DFT (r2SCAN) gives YbP5 (space group P21/m, No. 11) a DOS at the Fermi level of 0.72 per eV per atom.